DFT results

Calculations on BaWO4 (I41/amd) with r²SCAN yield an elastic constant C33 of 135.9 GPa, an elastic constant C44 of 14.82 GPa, a νH of 0.393, a polycrystalline longitudinal elastic wave velocity vl of 3.704 km s⁻¹, a speed of sound (shear waves, polycrystal) of 1.554 km s⁻¹ and a Debye temperature from elastic constants of 195.0 K. With HSE, we obtain for Y4Ge3 (I-43d) (at 1.5 GPa) a calculated energy band gap of 0.00 eV. Calculations on Ca2CPNIBr (Pm) with r²SCAN yield a calculated minimum direct energy gap of 3.054 eV. With r2SCAN+rVV10, we obtain for NbWMoS6 (P3m1) an E_f of -1.10 eV per atom. Calculations on PbTiS3 (Pm-3m) with GGA-PBEsol yield a reflectivity at 589 nm of 51.96 %, a n at 589 nm of 2.974, an extinction coefficient at 589 nm of 2.995, a n at 193 nm of 0.888 and an extinction coefficient at 193 nm of 1.688. With TM, we obtain for TaVSSe3 (P3m1) a calculated energy band gap of 0.00 eV. Calculations on B1 NpS (+1.6% biaxial strain in the (001) plane) with LDA yield a density of states N(E) averaged over approximately EF ± 0.2 eV of 3.362 states/eV per atom, a mean Fermi speed of 1.017 10⁵ m/s, a spin polarization ratio near the Fermi energy of 79.55 % and a highest spin magnetic moment among all atomic sites of 3.371 μB. Experimentally, unstrained NpS (NaCl type, Fm-3m) has an ordered moment of 0.9 μB (for Np). Calculations on Sn3GeTe4 (Fmmm) with GGA-PBEsol yield an energy per atom referenced to the P2/c atomic arrangement of 6.741 meV atom⁻¹. Calculations on CsLiO8BrCl (R3m) with MN12-SX yield a calculated energy band gap of 5.21 eV. Calculations on Ag2HgSbTe4 (I-42m) with r²SCAN yield a density of states N(E) averaged over approximately EF ± 0.2 eV of 0.423 states/eV per atom. Calculations on C6H4FNO2 (P1) (at 2 GPa) with rVV10 yield an average volume per atom of 8.9 Å³ per atom. Calculations on La2Pt4InPb3 (P-4m2) with MS2 (remark: doubtful) yield a reflectivity at 589 nm of 54.32 % and an extinction coefficient at 589 nm of 3.014. Calculations on Zr2CrAg (P4/mmm) (+2% biaxial strain in the (001) plane, other dimensions held) with rSCAN yield a density of states N(E) averaged over approximately EF ± 0.2 eV of 0.975 states/eV per atom and a mean Fermi speed of 3.098 10⁵ m/s. Calculations on SrZrTi2O7 (C2) with MACE-MPA-0+D3(BJ) (machine-learned potential) yield an average volume per atom of 15.0 Å³ per atom. Calculations on Sn3Pb3Se5Te (P3m1) with MACE-MPA-0 (machine-learned potential) yield an elastic constant C44 of 29.41 GPa, a νH of 0.296, a polycrystalline longitudinal elastic wave velocity vl of 3.114 km s⁻¹, a speed of sound (shear waves, polycrystal) of 1.675 km s⁻¹ and a Debye temperature from elastic constants of 179.7 K. Calculations on GeSiC (Ima2) (at 9 GPa) with WC yield a density of states N(E) averaged over approximately EF ± 0.2 eV of 0.355 states/eV per atom.